| formula | symmetry | case | theory | remark | result |
|---|---|---|---|---|---|
| diamond-cubic Ge | Fd-3m | Bi on Ge's site next to C on Ge's site, net spin 1 μB at charge 0 and 0 μB at charge -1 | HISS | this method missed its lab check | acceptor ionization energy (0/1-) 0.91 eV; (0/1-) acceptor level below the conduction band 0.15 eV |
| WN | Pm-3m | Rh in solid solution, rich limits set by the pure elements or spontaneous vacancies, ignoring other compounds | PBEsol on r2SCAN geometries | not checked against measurements | equilibrium Ea for interstitial diffusion from the ground-state site, W-rich 5.05 eV; equilibrium Ea for interstitial diffusion from the ground-state site, N-rich 6.14 eV |
| chlorinated monoclinic HfO2(-111) (2.3 terminal Cl nm⁻², 6.9 bridging Cl nm⁻²) | - | recoil ejection of Cl from the surface, kick along the outward normal to the Cl atom, which has 3 Cl-Hf bonds to the surface and lies 0.47 Å below the highest atom, 1.31 nm² cell at 0 K, one trajectory after a recoil of 5.999 eV | r2SCAN molecular dynamics | the fragment may still share charge with the slab where its flight was stopped | spin moment inside the atomic spheres of the chlorine at 9.34 fs 0.00 μB; spin moment inside the atomic spheres of the chlorine at 19.93 fs 0.00 μB; spin moment inside the atomic spheres of the chlorine at 32.05 fs 0.00 μB; spin moment inside the atomic spheres of the chlorine at 43.55 fs 0.00 μB; spin moment inside the atomic spheres of the chlorine at 59.26 fs 0.00 μB; spin moment inside the atomic spheres of the chlorine at 76.92 fs 0.00 μB |
| solid BaF2 | Fm-3m | etch reaction BaF2(s) + HCl(g) → BaFCl(g) + HF(g) | HSE06-D3(BJ)//r2SCAN+rVV10 | only r2SCAN+rVV10 has a lab check's verdict | overall reaction energy per atom removed 3.67 eV |
| cubic In2O3 | - | O-site N neighboring In-site Mo, charge +1, spin 1/2, on the In site with 6 O at a mean 2.19 Å, about C1 symmetry, nucleus: Mo with 1 N at 1.76 Å and 5 O at 1.99 to 2.21 Å, part of the defect and with the most spin | PBEsol on HSE06 geometries | not checked against measurements; not a gapped ground state in this method | ⁹⁵Mo nuclear quadrupole coupling constant -2.09 MHz |
| amorphous In-Ga-Zn oxide (In:Ga:Zn = 3:2:1) | - | In atom (with a share of the trapped electrons; neighbours O at 2.11, 2.13 and 2.18 Å; nearest metal In at 2.88 Å; 3.01 Å from the defect) at interstitial H (charge -1; as a hydroxyl; nearest metals Ga at 2.6 Å, In at 2.7 Å, In at 2.8 Å, In at 3.0 Å and In at 3.4 Å) | r2SCAN | a learned potential made the glass; it may ionize in a larger cell; metals trap two of the electrons, and in HSE06 such forms are almost never as stable as charge +1 | change in atomic-sphere s occupancy Δns (same atom, with the defect minus without) 0.18 |
| amorphous Ga2O3 | - | Ga atom (bonded to 4 O; 3.37 Å from the defect) at interstitial H (charge -1; as H on metal; nearest metals Ga at 1.5 Å, Ga at 2.6 Å, Ga at 3.4 Å, Ga at 3.4 Å and Ga at 3.5 Å) | r2SCAN | not checked against measurements; a learned potential made the glass; usually not the lowest form at this charge; without the cell's charged background, about 0.2 eV higher per unit of positive charge; with the core hole its sign may differ | initial-state Ga 1s core-level shift (CLS) from the mean Ga binding energy in the defect-free film -0.62 eV; defect-induced initial-state shift in the Ga 1s binding energy of the same atom -0.03 eV |
| MgZnSe2 | P-4m2 | Er on Zn's site, an ordered alloy, with the pure elements as reservoirs | rev-vdW-DF2 with HSE06 band edges | the guest's 4f shell is frozen; not checked against measurements | ΔHf (EF = E_VBM + Eg/2) -1.74 eV; thermodynamically stable charge state at EF = E_VBM + Eg/2 1 e |
| reaction Al(CH3)2(Cp)* → Al(CH3)(Cp)* + CH3* on Al/Cu-terminated θ-CuAl2(101) | - | - | r2SCAN+rVV10//rev-vdW-DF2 | the same calculation in rev-vdW-DF2 missed its lab check | reaction barrier measured from the adsorbed reactant 0.13 eV; TS energy vs. gas-phase reactant -1.32 eV |
| coherent epitaxial Si0.5Ge0.5 film on Si(001) | - | Ge atom (bonded to 4 Si at 2.38 to 2.40 Å; 2.6 Å from the defect's centre; 7.7 Å into the Si0.5Ge0.5 from the other interface) at interstitial H (charge -1; 7.5 Å into the Si0.5Ge0.5 from the interface) in a stack | r2SCAN ΔSCF on HSE06 geometries | atoms' shifts narrowly missed their lab check; one small model of the interface | change in the same atom's Ge 2p binding energy on introducing the defect -0.31 eV |
| TaSi2 | P6222 | Sb in solid solution, rich limits set by the pure elements or spontaneous vacancies, ignoring other compounds | PBEsol on r2SCAN geometries | not checked against measurements | equilibrium Ea for interstitial diffusion from the ground-state site, Ta-rich 7.10 eV; equilibrium Ea for interstitial diffusion from the ground-state site, Si-rich 6.22 eV |
| AlAs | - | Al vacancy neighboring Al-site Si, in its lowest form at each charge | HSE06 | not checked against measurements | Ω_rel for q = -2 with EF at the valence-band maximum -16.0 Å³; relaxation volume for q = -2, EF at the CBM -9.2 Å³; lowest (most negative or least positive) strain derivative of the formation energy among defect orientations, (001) biaxial tension, charge state -2, Fermi level at the valence band maximum 67 meV/%; maximum dE_f/dε over defect orientations for biaxial tensile strain in the (001) plane, q = -2, EF at the VBM 86 meV/%; lowest slope of formation energy vs. tensile strain among defect orientations, uniaxial stress along [110], charge -2, Fermi level at the valence band maximum 28 meV/%; formation energy change per unit tensile strain under [110] uniaxial stress, highest value over orientations, q = -2, EF at the valence band maximum 43 meV/% |